{"formula": "Mg2Hg2Te3Se", "sg": "Pm", "xc": "PBEsol", "electron effective mass [m_e]": 0.07}
{"formula": "Sr2NiPdSe4", "sg": "C2/m", "xc": "SevenNet-0 (machine-learned potential)", "volume [Å³/atom]": 25.9}
{"formula": "nickel oxide", "sg": "R-3m, #166", "case": "Mn_Ni center, 1 in 14", "xc": "HSE06", "remark": "doubtful: it includes the strain energy of another functional's geometry", "substitution energy [eV]": -0.67}
{"formula": "MnBi2GeS6", "sg": "R3", "case": "Cd substituting for Bi (site 1 of 2), 1 in 6", "xc": "BEEF-vdW", "remark": "not the ground state; doubtful: the moment doesn't fit the electron count, so bands are partly filled on this k-mesh", "net spin moment of the cell [μB]": 10.25, "largest spin moment on one atom [μB]": 3.918}